Lu2PSe [No. 123]
functional: r²SCAN+rVV10
density: 9.01 g/cc
energy relative to competing phases: 48 meV/atom
cohesive energy (E_coh): 5.74 eV per atom
total DOS at the Fermi energy: 0.27 per eV per atom